VMoSi4 (P2) was studied in r2SCAN meta-GGA, where its enthalpy of formation equals -0.45 eV/atom.

RuGe2 (C2/m) was studied in r2SCAN meta-GGA, where its enthalpy of formation equals -0.23 eV/atom.

Within r²SCAN+rVV10, Zr2S3 (C2/m) is found to have a shear modulus of 52 GPa and a Young's modulus (Y) of 129 GPa.

weberite-type Dy3TaO7 (C222_1) was studied in r2SCAN meta-GGA, where its volume equals 13.3 A^3/atom.